First-principles data

| compound | space group | theory | remark | ΔH<sub>f</sub> [eV/atom] |
|---|---|---|---|---|
| filled skutterudite GdFe<sub>4</sub>Sb<sub>12</sub> | - | PBE+U | - | -0.17 |
| Al<sub>4</sub>SbAs<sub>3</sub> | Pmm2, No. 25 | PBEsol | - | -0.34 |
| Ti<sub>3</sub>VSi<sub>2</sub>Ge<sub>2</sub> | Pmmm, No. 47 | AM05 | doubtful: it includes the strain energy of another functional's geometry | -0.49 |
| YNi<sub>2</sub>Si<sub>2</sub> | I4/mmm, No. 139 | PET-OMat-S (machine-learned potential) | - | -0.86 |